Calculated properties

formula; case; functional; dTS(O–H) of the bond cleaved in the reaction [Å]; lower bound on ν_imag of the transition state [cm-1]; zero-point energy correction to the transition-state energy relative to the separated reactants [eV]
pristine Ru(0001); "reaction Si(nBu)(OH)3 → C4H11O3Si* + H* (by O-H scission; Si(nBu)(OH)3 = butyltrihydroxysilane), 1.01 nm² of surface per supercell"; r²SCAN+rVV10; 1.32; 1298; -0.25
pristine Co(0001); "reaction EtOH → OEt* + H* (by O-H scission; EtOH = ethanol), 0.84 nm² of surface per supercell"; r²SCAN+rVV10; 1.47; 1087; -0.21
bare Cu(111); "reaction nPrCOOH → C4H7O2* + H* (by O-H scission; nPrCOOH = butanoic acid), 0.88 nm² cell"; r²SCAN+rVV10; 1.47; 1067; -0.22